Calculated properties

Q: What does HSE06 on r²SCAN geometries give for an O atom (bonded to 1 In and 2 Ga at 1.84 to 2.50 Å) in a-InGaZnO4 at a low density of 5.53 g/cm³ (defect-free, quenched sample 6) (remark: such values missed their lab check; a learned potential made the glass; the sign means little, as η is near 1)?
A: The ¹⁷O C_Q is -5.14 MHz.